Simulation summary

When the ZnGa<sub>2</sub>O<sub>4</sub> (111)/ZnO (11-20) heterointerface is calculated with r2SCAN+rVV10 with HSE06 band edges, the barrier height for holes going from ZnGa<sub>2</sub>O<sub>4</sub> to ZnO is -0.258 eV and the barrier height for electrons going from ZnO to ZnGa<sub>2</sub>O<sub>4</sub> is 1.64 eV.
When the hexagonal Si<sub>3</sub>N<sub>4</sub> (0001)/CeO<sub>2</sub> (111) heterointerface is calculated with r2SCAN+rVV10 with HSE06 band edges, the barrier height for holes going from Si<sub>3</sub>N<sub>4</sub> to CeO<sub>2</sub> is 1.92 eV and the barrier height for electrons going from CeO<sub>2</sub> to Si<sub>3</sub>N<sub>4</sub> is 4.23 eV.